Calculated properties

Compound	System	Method	Remark	Energy relative to the bulk β (C2/m) phase and free H2O at 0 K [meV per cation]
substrate-free (010) film of beta-Ga$_2$O$_3$ (C2/m) made up of 10 cationic layers	top and bottom surfaces each with 4 H$_2$O added per 69 Å², Miller indices of the 12.2 × 3.0 × 5.8 Å cell	r²SCAN+rVV10	not checked against measurements	27.9